Computed values

r²SCAN gives a Ga atom (neighbours O at 1.79, 1.80 and 1.87 Å; nearest metal Zn at 2.87 Å; 1.6 Å from the defect) with the most spin in its sphere at an O vacancy (charge +1; the missing O was bonded to 2 In, 1 Ga and 1 Zn; nearest metals Ga at 1.6 Å, Zn at 2.0 Å, In at 2.1 Å, In at 2.5 Å and Zn at 3.3 Å) in a-InGaZnO4 cooled at a rate of 3 × 10¹² K/s (remark: not checked against measurements; a learned potential made the glass; this method's Ga and In couplings were 30 to 70% too small in two measured radicals; the isotropic part lacks core polarization; this form is never the stable one in HSE06) a ⁶⁹Ga isotropic hyperfine coupling constant of 542 MHz, a ⁶⁹Ga principal hyperfine coupling (smallest in magnitude) of 489 MHz, a principal value of A(⁶⁹Ga) with the second-largest magnitude of 494 MHz and a gallium-69 principal hyperfine parameter A of largest magnitude of 642 MHz.